{"compound": "C28H8F10S4", "space_group": "P-1", "method": "r2SCAN + spin-orbit coupling", "valence-band spin splitting [meV]": 0.00, "valence-band linear Rashba/Dresselhaus spin-splitting coefficient [eV Å]": 0.00, "spin splitting of the conduction band [meV]": 0.00, "linear spin-splitting coefficient of the conduction band [eV Å]": 0.00}
{"compound": "BiLaO₂Se", "space_group": "P2₁/m", "method": "r2SCAN + spin-orbit coupling", "valence-band spin splitting [meV]": 0.00, "valence-band linear Rashba/Dresselhaus spin-splitting coefficient [eV Å]": 0.00, "spin splitting of the conduction band [meV]": 0.00, "linear spin-splitting coefficient of the conduction band [eV Å]": 0.00}
{"compound": "Ba2Ca2As2O", "space_group": "I4/mmm", "method": "r2SCAN + spin-orbit coupling", "valence-band spin splitting [meV]": 0.00, "valence-band linear Rashba/Dresselhaus spin-splitting coefficient [eV Å]": 0.00, "spin splitting of the conduction band [meV]": 0.00, "linear spin-splitting coefficient of the conduction band [eV Å]": 0.00}
{"compound": "C₁₄H₁₈O₄", "space_group": "P2₁", "method": "r2SCAN + spin-orbit coupling", "valence-band spin splitting [meV]": 0.00, "spin splitting of the conduction band [meV]": 0.00}
{"compound": "SrSnO3", "space_group": "R-3c", "method": "r2SCAN + spin-orbit coupling", "valence-band spin splitting [meV]": 0.00, "valence-band linear Rashba/Dresselhaus spin-splitting coefficient [eV Å]": 0.00, "spin splitting of the conduction band [meV]": 0.00, "linear spin-splitting coefficient of the conduction band [eV Å]": 0.00}
{"compound": "YBa₂O₃Br", "space_group": "P4/nmm", "method": "r2SCAN + spin-orbit coupling", "valence-band spin splitting [meV]": 0.00, "valence-band linear Rashba/Dresselhaus spin-splitting coefficient [eV Å]": 0.00, "spin splitting of the conduction band [meV]": 0.00, "linear spin-splitting coefficient of the conduction band [eV Å]": 0.00}
{"compound": "Ti₂Li₂O₅", "space_group": "C2/m", "method": "r2SCAN + spin-orbit coupling", "valence-band spin splitting [meV]": 0.00, "valence-band linear Rashba/Dresselhaus spin-splitting coefficient [eV Å]": 0.00, "spin splitting of the conduction band [meV]": 0.00, "linear spin-splitting coefficient of the conduction band [eV Å]": 0.00}
{"compound": "Li₃KGeO₄", "space_group": "P-1", "method": "r2SCAN + spin-orbit coupling", "valence-band spin splitting [meV]": 0.00, "valence-band linear Rashba/Dresselhaus spin-splitting coefficient [eV Å]": 0.00, "spin splitting of the conduction band [meV]": 0.00, "linear spin-splitting coefficient of the conduction band [eV Å]": 0.00}
{"compound": "Zr2At3Cl3", "space_group": "Amm2", "method": "r2SCAN + spin-orbit coupling", "valence-band spin splitting [meV]": 8, "spin splitting of the conduction band [meV]": 5, "linear spin-splitting coefficient of the conduction band [eV Å]": 0.09}
{"compound": "ScRbSe₂", "space_group": "P6₃/mmc", "method": "r2SCAN + spin-orbit coupling", "valence-band spin splitting [meV]": 0.00, "valence-band linear Rashba/Dresselhaus spin-splitting coefficient [eV Å]": 0.00, "spin splitting of the conduction band [meV]": 0.00, "linear spin-splitting coefficient of the conduction band [eV Å]": 0.00}
{"compound": "Ti₄Pd₃CaO₁₂", "space_group": "Im-3", "method": "r2SCAN + spin-orbit coupling", "valence-band spin splitting [meV]": 0.00, "valence-band linear Rashba/Dresselhaus spin-splitting coefficient [eV Å]": 0.00, "conduction-band split-off energy [eV]": 0.028, "spin splitting of the conduction band [meV]": 0.00, "linear spin-splitting coefficient of the conduction band [eV Å]": 0.00}
{"compound": "ZnCd₂PbF₈", "space_group": "P2/m", "method": "r2SCAN + spin-orbit coupling", "valence-band spin splitting [meV]": 0.00, "valence-band linear Rashba/Dresselhaus spin-splitting coefficient [eV Å]": 0.00, "spin splitting of the conduction band [meV]": 0.00, "linear spin-splitting coefficient of the conduction band [eV Å]": 0.00}